Crystal; Symmetry; System; Method; Result
hexagonal ScBr₂I; P6₃/mmc, no. 194; -; WC; electronic density of states near the Fermi level (within about 0.2 eV) 0.767 states/eV per atom
orthorhombic V₃Ru; Immm, no. 71; -; PBEsol; "electronic density of states near the Fermi level (within about 0.2 eV) 0.647 states/eV per atom; mean carrier speed at the Fermi energy 4.476 10⁵ m/s"
tetragonal Pd₂NiSn; P4/mmm, no. 123; -; HSE06; "electronic density of states near the Fermi level (within about 0.2 eV) 0.298 states/eV per atom; mean carrier speed at the Fermi energy 2.892 10⁵ m/s"
PtAl4; R-3m; on the lattice of NiAl4; LAK; electronic density of states near the Fermi level (within about 0.2 eV) 0.328 states/eV per atom